* NbVN2 (P3m1): HSE06 hybrid DFT volume 11.6 Å^3/atom